Co2Cu2Al (I4/mmm, no. 139) by WC -> net magnetic moment 0.3 μB/atom
Fe3Al3Se4O4 (R3m, no. 160), constrained to the Fe3Al3S4O4 lattice by PBE -> net magnetic moment 0.6 μB/atom
PbMn3V4O12 (Im-3) by PBE -> net magnetic moment 0.9 μB/atom
CoPd (R-3m, no. 166) by PBE -> net magnetic moment 1.1 μB/atom; vs lab value: CoPd (phase not stated): saturation moment per atom = 1.16 μB
Sr3VMnO8 (R3m, no. 160), +1% (0001) biaxial strain by LDA+U -> net magnetic moment 0.2 μB/atom
Sr5Ni2BiO10 (I4/mmm, no. 139) by PBE+U -> net magnetic moment 0.1 μB/atom
Pb2HfRuO6 (I4/m), -2.4% biaxial strain in the (110) plane by PBEsol -> net magnetic moment 0.2 μB/atom
ZrMoMn2Ru4 (R-3m, no. 166), +0.75% (0001) biaxial strain by PBEsol -> net magnetic moment 1.0 μB/atom
Cs2AuMnCl6 (P-3m1, no. 164) by HSEsol -> net magnetic moment 0.4 μB/atom
InMnF4 (P-43m, no. 215) by PBE+U -> net magnetic moment 0.0 μB/atom
VTe2, sheet, on the lattice of CrTe2 by PBEsol -> net magnetic moment 0.3 μB/atom
Mn6RuPtC2 (P4/mmm) by PBE (remark: doubtful) -> net magnetic moment 0.8 μB/atom